At the DFT (PBEsol) level, a neutral Cu-on-Al antisite (site 1 of 3) in La2Ir3CuAl4 (C222) (30-atom cell, from the pure elements) shows an E$_f$ of 1.3 eV. According to MACE-MPA-0 (machine-learned potential), a neutral As-on-Tl antisite (next to 1 Ag, 1 As, 6 Se and 2 Tl) in AgTl2AsSe4 (P1) (32-atom cell, from the pure elements) has an E$_f$ of 1.2 eV. According to SCAN+rVV10, Cs2CdGeS2O2 (C2) (remark: doubtful: it includes the strain energy of another functional's geometry) has a Cs$_2$CdGeO$_4$–Cs$_2$CdGeS$_4$ mixing energy (I$\bar{4}$ endmembers as reference) of 55.06 meV per atom. At the vdW-DF-cx level, BaMo2WSe3 (P21/m) (remark: doubtful: it includes the strain energy of another functional's geometry) shows a formation energy of -0.8 eV per atom. According to r²SCAN+D3(BJ)-ATM, the neutral Ir$_\text{Ta}$ defect in Ta$_2$Ir$_2$Au (P4/mbm, tetragonal) (calculated in a cell of 30 atoms) has a near-Fermi-level density of states (DOS, window half-width ≈ 0.4 eV) of 0.529 states/eV per atom. According to MS1, the neutral v$_\text{Ga}$ defect (4-fold site) in Sr$_2$Au$_4$InGa$_3$ (P$\bar{4}$m2, tetragonal) (30-atom simulation cell, with respect to the elemental phases) (remark: doubtful: it includes the strain energy of another functional's geometry) has an E$_f$ of 1.1 eV. At the HISS level, a (11-20) film of Ga$_4$BP$_4$Sb (with a thickness of about 8 Å, orientation given in the ordered crystal's own axes) shows a calculated lowest direct bandgap of 1.357 eV. At the DFT (PBEsol) level, Pd4Pt4In (I4/mmm) shows a C$_{33}$ of 279.8 GPa, a C$_{44}$ of 99.48 GPa, a Γ-point frequency of the computational cell's topmost phonon branch of 199.0 cm⁻¹, a Pt$_8$In–Pd$_8$In mixing energy (I4/mmm endmembers as reference) of -31.41 meV per atom, a Poisson's ratio from the Hill-averaged bulk and shear moduli of 0.363 and a longitudinal acoustic velocity (polycrystalline average) of 4.434 km/s.